Computed values

compound & space group & theory & result \\
\hline
BaAg2SiSe2S2 & C2 & r2SCAN+rVV10 & EFG Vzz (Ba) -3.49 ×10²¹ V/m²; barium electric field gradient (EFG) asymmetry parameter 0.45; magnitude of the Ba quadrupole coupling constant 19.9 MHz; highest Ba NQR frequency 10.3 MHz; EFG Vzz (Si) -1.23 ×10²¹ V/m²; silicon electric field gradient (EFG) asymmetry parameter 0.01 \\
Ba₄ZrV₃O₁₂ & #5 & r2SCAN+U & cell volume per atom 13.8 Å³/atom \\